r2SCAN gives AuCu₅Pd₄ (P4/mmm) an average interband ε₂ between 800 and 2500 nm of 31.
r2SCAN gives Au₈Mg₃ (C2/m) an average interband ε₂ between 800 and 2500 nm of 40.
r2SCAN predicts that CaY4Pd15 (P4/mmm) has an average interband ε₂ between 800 and 2500 nm of 8.9.
r2SCAN predicts that TaHfB₃ (Cmcm) has an average interband ε₂ between 800 and 2500 nm of 34.